Calculated properties

With r²SCAN+U, we obtain for V3MoO6 (Pna2_1, No. 33) an elastic shear modulus of 55 GPa and an E of 148 GPa.